First-principles data

| Crystal | Symmetry | System | Method | Remark | Formation energy [eV/atom] |
|---|---|---|---|---|---|
| UCaSi4 | No. 119 | 1 + 1 superlattice | PBEsol | - | -0.32 |
| AuPd3Fe2 | No. 65 | - | GAM | doubtful: it includes the strain energy of another functional's geometry | -0.01 |